## CrGa2 in #191
OFR2 results
mean atomic volume: 14.8 A^3/atom